Calculated properties

(11-20) HgS3Te2Zn4 surface (R3m, No. 160), slab thickness = 6.1 Å | PBEsol+D3(BJ) | electron affinity: 3.5 eV